* monoclinic hafnium dioxide, pair made of the O self-interstitial and a W-on-Hf substitution, in its lowest form at each charge: HSE (remark: the supercell may bias an open shell's anisotropy; not checked against measurements) change in formation energy at a hydrostatic volume change of -1.5% (charge -1, Fermi level at the valence band top) -58 meV, change in formation energy at a hydrostatic volume change of +1.5% (charge -1, Fermi level at the valence band top) 87 meV, change in formation energy at -2% biaxial strain in the (001) plane (charge -1, Fermi level at the valence band top) -201 meV, change in formation energy at +2% biaxial strain in the (001) plane (charge -1, Fermi level at the valence band top) 246 meV, change in formation energy at -1% strain under uniaxial stress along [100] (charge -1, Fermi level at the valence band top) -64 meV, change in formation energy at +1% strain under uniaxial stress along [100] (charge -1, Fermi level at the valence band top) 74 meV
* beta-trisilicon tetranitride, Sn-on-Si substitution, in its lowest form at each charge: HSE (remark: not checked against measurements) change in formation energy at a hydrostatic volume change of -1.5% (charge -2, Fermi level at the valence band top) 236 meV, change in formation energy at a hydrostatic volume change of +1.5% (charge -2, Fermi level at the valence band top) -249 meV, change in formation energy at -2% biaxial strain in the (001) plane (charge -2, Fermi level at the valence band top) 622 meV, change in formation energy at +2% biaxial strain in the (001) plane (charge -2, Fermi level at the valence band top) -742 meV, change in formation energy at -1% strain under uniaxial stress along [100] in the most favourable orientation (charge -2, Fermi level at the valence band top) -33 meV, change in formation energy at +1% strain under uniaxial stress along [100] in the most favourable orientation (charge -2, Fermi level at the valence band top) -236 meV
* alpha-Al2O3 (R-3c), Li on Al's site, in its lowest form at each charge: HSE (remark: the supercell may bias an open shell's anisotropy; not checked against measurements) change in formation energy at a hydrostatic volume change of -1.5% (charge -1, Fermi level at the valence band top) 93 meV, change in formation energy at a hydrostatic volume change of +1.5% (charge -1, Fermi level at the valence band top) -102 meV, change in formation energy at -2% biaxial strain in the (001) plane (charge -1, Fermi level at the valence band top) 108 meV, change in formation energy at +2% biaxial strain in the (001) plane (charge -1, Fermi level at the valence band top) -411 meV, change in formation energy at -1% strain under uniaxial stress along [100] in the most favourable orientation (charge -1, Fermi level at the valence band top) 18 meV, change in formation energy at +1% strain under uniaxial stress along [100] in the most favourable orientation (charge -1, Fermi level at the valence band top) -72 meV
* 3C-carborundum (F4̄3m), Ga-on-Si substitution, in its lowest form at each charge: HSE (remark: not checked against measurements) change in formation energy at a hydrostatic volume change of -1.5% (charge 0) 99 meV, change in formation energy at a hydrostatic volume change of +1.5% (charge 0) -98 meV, change in formation energy at -2% biaxial strain in the (001) plane in the most favourable orientation (charge 0) 105 meV, change in formation energy at +2% biaxial strain in the (001) plane in the most favourable orientation (charge 0) -218 meV, change in formation energy at -1% strain under uniaxial stress along [110] in the most favourable orientation (charge 0) 11 meV, change in formation energy at +1% strain under uniaxial stress along [110] in the most favourable orientation (charge 0) -67 meV
* diamond cubic Si (Fd-3m), Y on Si's site, in its lowest form at each charge: HSE change in formation energy at a hydrostatic volume change of -1.5% (charge 0) 97 meV, change in formation energy at a hydrostatic volume change of +1.5% (charge 0) -112 meV, change in formation energy at -2% biaxial strain in the (001) plane in the most favourable orientation (charge 0) 56 meV, change in formation energy at +2% biaxial strain in the (001) plane in the most favourable orientation (charge 0) -300 meV, change in formation energy at -1% strain under uniaxial stress along [110] in the most favourable orientation (charge 0) 16 meV, change in formation energy at +1% strain under uniaxial stress along [110] in the most favourable orientation (charge 0) -86 meV
* β-gallia (C2/m), pair made of an O vacancy defect and a Mg-on-Ga substitution, in its lowest form at each charge: HSE (remark: not checked against measurements) change in formation energy at a hydrostatic volume change of -1.5% (charge -1, Fermi level at the valence band top) -9 meV, change in formation energy at a hydrostatic volume change of +1.5% (charge -1, Fermi level at the valence band top) -3 meV, change in formation energy at -2% biaxial strain in the (001) plane (charge -1, Fermi level at the valence band top) -126 meV, change in formation energy at +2% biaxial strain in the (001) plane (charge -1, Fermi level at the valence band top) -35 meV, change in formation energy at -1% strain under uniaxial stress along [100] (charge -1, Fermi level at the valence band top) 44 meV, change in formation energy at +1% strain under uniaxial stress along [100] (charge -1, Fermi level at the valence band top) -50 meV
* carbon (C) (Fd3̄m), divacancy (V2), in its lowest form at each charge: HSE change in formation energy at a hydrostatic volume change of -1.5% (charge -2, Fermi level at the valence band top) -15 meV, change in formation energy at a hydrostatic volume change of +1.5% (charge -2, Fermi level at the valence band top) -6 meV, change in formation energy at -2% biaxial strain in the (001) plane in the most favourable orientation (charge -2, Fermi level at the valence band top) -423 meV, change in formation energy at +2% biaxial strain in the (001) plane in the most favourable orientation (charge -2, Fermi level at the valence band top) -610 meV, change in formation energy at -1% strain under uniaxial stress along [110] in the most favourable orientation (charge -2, Fermi level at the valence band top) -130 meV, change in formation energy at +1% strain under uniaxial stress along [110] in the most favourable orientation (charge -2, Fermi level at the valence band top) -151 meV
* quartz (silicon dioxide) (P3₂21), Fe-on-Si substitution, in its lowest form at each charge: HSE (remark: the supercell may bias an open shell's anisotropy; not checked against measurements) change in formation energy at a hydrostatic volume change of -1.5% (charge 0) 20 meV, change in formation energy at a hydrostatic volume change of +1.5% (charge 0) -17 meV, change in formation energy at -2% biaxial strain in the (001) plane (charge 0) 30 meV, change in formation energy at +2% biaxial strain in the (001) plane (charge 0) -17 meV, change in formation energy at -1% strain under uniaxial stress along [100] in the most favourable orientation (charge 0) -8 meV, change in formation energy at +1% strain under uniaxial stress along [100] in the most favourable orientation (charge 0) -15 meV